{"formula": "RbK3Ga4H4", "sg": "Pm", "xc": "SevenNet-l3i5+D3(BJ) (machine-learned potential)", "G_Hill [GPa]": 11.89, "E_Hill [GPa]": 31.68, "maximum zone-centre phonon frequency ω_max of the modelled cell [cm^-1]": 1503, "mixing energy relative to KGaH and RbGaH in the R-3m structure [meV/atom]": 1.160, "Poisson's ratio (Hill)": 0.333, "polycrystalline longitudinal elastic wave velocity vl [km/s]": 3.914}